DFT results

MoPt<sub>2</sub>Ge<sub>3</sub> (molybdenum platinum germanide) (space group Pmc2<sub>1</sub>) by PET-MAD-S 1.6 (machine-learned potential) => Voigt–Reuss–Hill shear modulus 76.65 GPa, Young's modulus (Voigt–Reuss–Hill average) 197.6 GPa, Hill-averaged Poisson ratio 0.289, polycrystalline longitudinal elastic wave velocity v<sub>l</sub> 4.600 km s⁻¹, aggregate shear-wave velocity V<sub>S</sub> 2.506 km s⁻¹, θ<sub>D</sub> from elastic constants 330.5 K
In2Al2PAs3 (space group P3m1) by PET-OMAD-S (machine-learned potential) => formation energy -0.30 eV per atom
intermetallic Y<sub>2</sub>ScRh<sub>3</sub>(110) slab (space group P4/mmm), 9.3-Å-thick slab by WC => electron work function 3.20 eV
AuIn (space group P63/mmc), (10-10) surface, 3.7 Å film by DFT-r2SCAN (remark: doubtful) => DOS near E<sub>F</sub> (about ±0.2 eV) 0.449 states/eV per atom
A15 Mo3Si (space group Pm-3n), Ta substituting for Mo, 1 in 24 by PET-MAD-S 1.6 (machine-learned potential) => substitution energy -0.19 eV
LiH<sub>2</sub>OCl (space group Pmma) by DFT-HSE06 => calculated widest DOS gap near the Fermi level E<sub>F</sub> 6.768 eV, calculated electronic gap between occupied and empty levels 6.768 eV
intermetallic Sc<sub>8</sub>AgGa<sub>2</sub> (space group C2/m) by DFT-PBEsol => DOS near E<sub>F</sub> (about ±0.4 eV) 1.267 states/eV per atom, Voigt–Reuss–Hill shear modulus 17.81 GPa, Young's modulus (Voigt–Reuss–Hill average) 49.08 GPa, Hill-averaged Poisson ratio 0.378, polycrystalline longitudinal elastic wave velocity v<sub>l</sub> 4.590 km s⁻¹, aggregate shear-wave velocity V<sub>S</sub> 2.032 km s⁻¹
HfSn<sub>2</sub>PtSe<sub>8</sub> (hafnium tin platinum selenide) (space group Cm) by r2SCAN+D3(BJ) => formation energy -0.69 eV per atom
HfCoSi (hafnium cobalt silicide) (space group Pnma), neutral Co antisite on the Si site, 24-atom host supercell by DFT-HSE06 => DOS near E<sub>F</sub> (about ±0.4 eV) 0.454 states/eV per atom
Nb<sub>5</sub>Te (niobium telluride) (space group Cmmm) by r2SCAN+SOC (remark: doubtful: it includes the strain energy of another functional's geometry) => formation energy -0.10 eV per atom
Al2InGaP3Sb (space group Amm2) by DFT-HSE06 => volume 23.7 Å³ per atom
ScNi<sub>2</sub>Sb (scandium nickel antimonide) (space group P6<sub>3</sub>/mmc), (10-10) surface plane, 3.6-Å-thick slab by DFT-HSE06 => calculated band gap 0.00 eV